Computed values

We ran r2SCAN ΔSCF on r2SCAN+rVV10 geometries on a C atom (bonded to 3 H and C; one of 2 alike) of intact adsorbed SiH3(NEt2) on amorphous HfO2 surface at a coverage of 6.7 OH per nm² (adsorption density 0.84 nm⁻²) (remark: not checked against measurements; one small patch, and a learned potential made the glass) and found that its core-level C 1s binding-energy shift (relative to C bonded to 3 H and C in gaseous SiH3(NEt2)) is -1.04 eV, its initial-state part of the C 1s shift (relative to C bonded to 3 H and C in gaseous SiH3(NEt2)) is 0.16 eV and its final-state (screening) part of the C 1s shift (relative to C bonded to 3 H and C in gaseous SiH3(NEt2)) is -1.20 eV. We ran PBEsol ΔSCF on r2SCAN+rVV10 geometries on a C atom (in C10H18HfNO; bonded to H, 2 C and Hf; one of 5 alike) of the adsorbed product of the step O-Hf(C5H5)(NMe2)2* + iPrOH → O-Hf(C5H5)(NMe2)(OiPr)* + HNMe2 (earlier: HfCp(NMe2)3 binds at O-H and loses NMe2 as HNMe2) on low-cristobalite SiO2 (101) facet terminated by single silanols at 4.9/nm² (adsorption density 0.61 nm⁻²) (remark: not checked against measurements; the product may have lower forms) and found that its C 1s chemical shift ΔEb against C with H, 2 C and Hf neighbours in HfCp(NMe2)3 vapour is 0.26 eV.